Calculations on an O atom (neighbours Ga at 1.85 Å (which has 4 O), Zn at 1.93 Å (4 O), In at 2.11 Å (5 O), Zn at 2.41 Å (5 O)) in low-density a-InGaZnO<sub>4</sub> (ρ = 5.53 g/cm³) (defect-free, quenched sample 2) with HSE06 ΔSCF on r2SCAN geometries (remark: not checked against measurements; a learned potential made the glass) yield an O 1s core-level binding energy shift relative to the O average in the defect-free film of -0.09 eV.